First-principles data

Compound, Symmetry, System, Functional, Pairing energy for (Ba_{Hf}–Ba_{Hf}) (q = -4) from Ba_{Hf} (q = -2) + Ba_{Hf} (q = -2) (positive = bound) [eV]
monoclinic HfO₂, P2₁/c, Ba_{Hf}-Ba_{Hf} associate, HSE, 0.31